According to HSE06 ΔSCF on r2SCAN geometries, a Zn atom (neighbours O at 1.98, 2.03, 2.04 and 2.14 Å; H at 1.71 Å; nearest metal Ga at 2.84 Å; 1.71 Å from the defect) at interstitial H (charge -1; as H on metal; nearest metals Zn at 1.7 Å, Ga at 1.8 Å, Zn at 2.7 Å, Ga at 2.9 Å and Zn at 3.0 Å) in InGaZnO4 (amorphous) (remark: not checked against measurements; a learned potential made the glass; usually not the lowest form at this charge; without the cell's charged background, about 0.2 eV higher per unit of positive charge) has a Zn 2p XPS binding energy shift vs. the mean over Zn atoms in the defect-free film of -0.14 eV.